First-principles data

1. rhombohedral In7P5Sb2 (space group R3m, No. 160), neutral vacancy on the indium sublattice (site 2 of 7), 42-atom simulation cell: r²SCAN (remark: doubtful: the moment doesn't fit the electron count, so bands are partly filled on this k-mesh) cell spin magnetic moment 2.111 μB, largest single-site spin moment (m_max) 0.365 μB
2. ordered In0.875Ga0.125Se, neutral selenium-on-indium antisite (site 1 of 3) in a sheet, 32-atom simulation cell: GGA-PBEsol cell spin magnetic moment 1 μB, largest single-site spin moment (m_max) 0.370 μB
3. orthorhombic perovskite BTO, substitutional chromium impurity at the titanium site, site fraction 1/8: GGA-PBEsol cell spin magnetic moment 2 μB, largest single-site spin moment (m_max) 1.599 μB
4. cubic nickel orthosilicate (Ni2SiO4) (space group Fd-3m, No. 227), substitutional manganese impurity at the nickel site, site fraction 1/8: r²SCAN cell spin magnetic moment 19 μB, largest single-site spin moment (m_max) 4.326 μB
5. triclinic ordered Ga0.625Al0.375P0.625As0.375 (space group P1, No. 1), neutral vacancy on the gallium sublattice (site 3 of 5), 32-atom simulation cell: HSE (remark: doubtful) cell spin magnetic moment 0.000 μB, largest single-site spin moment (m_max) 0.000 μB
6. rhombohedral Ba3W2O9 (space group R-3c, No. 167), substitutional aluminum impurity at the tungsten site, site fraction 1/4: r²SCAN cell spin magnetic moment 3 μB, largest single-site spin moment (m_max) 0.653 μB
7. thortveitite-type In2Ge2O7 (space group C2/m), Re substituting for Ge, 1 in 8: r²SCAN (remark: doubtful: the moment doesn't fit the electron count, so bands are partly filled on this k-mesh) cell spin magnetic moment 2.215 μB, largest single-site spin moment (m_max) 0.939 μB
8. orthorhombic Mg2PN3 (space group Cmc2_1, No. 36), substitutional titanium impurity at the magnesium site, site fraction 1/12: r²SCAN cell spin magnetic moment 2 μB, largest single-site spin moment (m_max) 1.320 μB